DFT results

Within PBEsol, F3IK4 in Pm-3m (remark: doubtful: the cell and its end members may not have kept one structure) is found to have an energy of mixing from KI and KF in the Fm-3m structure of 282.8 meV/atom.